DFT results

Compound & Space group & Case & Method & Remark & Electron affinity [eV] \\
\hline
Al2 S2 Se1 & C2/m & two-dimensional crystal, 1-layer slab & r2SCAN+D3(BJ) & doubtful & 3.15 \\
Ca4N2BrI & R-3m & (11-20) surface, 7.4 Å film & HISS+SOC & - & 1.68 \\